delafossite GaCuO2 (space group R-3m) by RPA@r2SCAN -> enthalpy of formation -1.58 eV per atom
Cu2Pt3Ti (space group Cmmm) by r2SCAN+SOC -> V/N 13.9 Å³ per atom
Zn2HgBeSe4 (space group R3m), lattice fixed to that of BeHgZn2S4 by GGA-PBEsol -> mean nearest-neighbour distance 2.266 Å, average of the 4 shortest interatomic distances from the Se site 2.335 Å
Cu4Pt3 (space group R3m), ε_biax = -1.5% in the (10-10) plane by GGA-PBEsol -> V/N 13.0 Å³ per atom